Computed values

Within MACE-MPA-0 (machine-learned potential), Ni$_{2}$Pd in #15 is found to have an average volume per atom of 12.5 Å³/atom.
Within DFT (PBEsol), an ultrathin sheet of Ge$_{2}$Bi$_{3}$SbTe$_{8}$ (+1.5% biaxial strain in its plane) is found to have a ΔE vs. the undeformed cell of 3.121 meV/atom and a mean normal membrane stress (tension positive) of 1.526 N/m.
InCu$_{2}$ScO$_{4}$ in #164 was studied in DFT (PBEsol) (remark: doubtful), where its hole effective mass (harmonic mean over directions) equals 2.681 m0.
TiMg in R-3m was studied in DFT-LDA, where its E$_{form}$ equals 0.20 eV atom⁻¹.
Within DFT (r2SCAN), Pd is found to have an electronic DOS in a window of about ±0.2 eV centered on the Fermi energy of 2.134 states/eV per atom and an average Fermi velocity of 2.836 10⁵ m/s.
Within DFT-LDA, CaMgF4 in Cmmm (+3.6% uniaxial strain along [100]) is found to have a ΔE vs. the undeformed cell of 7.301 meV/atom and a tension-positive uniaxial stress of 5.024 GPa.
HfSi$_{2}$O$_{6}$ in #21 was studied in DFT (PBE), where its electron effective mass equals 0.57 m0.
Within DFT (PBE), Co$_{6}$WTi in #123 (+2.25% biaxial strain in the (001) plane) is found to have an a-axis length of 5.171 Å, a unit cell dimension c of 3.512 Å, a density ρ of 10.35 g cm⁻³, an average distance from each atom to its closest neighbor of 2.530 Å, a minimum first-shell coordination distance d$_{min}$ of Ti of 2.545 Å and a first-shell Ti bond distance (max.) of 2.586 Å.
Within MACE-MPA-0 (machine-learned potential), Pb2ZrSnS6 in Cm (remark: doubtful: it relaxed to a cell whose proportions differ from the given one's by over 8%) is found to have a lowest zone-center optical phonon frequency (negative if imaginary) of 29.54 1/cm.
Within PBE+D3(BJ), Ti$_{2}$Cd$_{2}$P$_{3}$Cl$_{3}$ in #12 (at 3 GPa) is found to have an a-axis length of 16.62 Å, a b of 3.522 Å, a unit cell dimension c of 6.552 Å, a density ρ of 4.538 g cm⁻³, an average distance from each atom to its closest neighbor of 2.466 Å and a minimum first-shell coordination distance d$_{min}$ of P of 2.362 Å.
HfPbCa$_{2}$O$_{6}$ in #87 was studied in DFT (PBEsol), where its calculated band-gap energy equals 2.28 eV.
Within DFT (PBEsol), ordered Ge$_{0.5}$Si$_{0.5}$O$_{2}$ in #173 is found to have a hole effective mass (harmonic mean over directions) of 2.048 m0.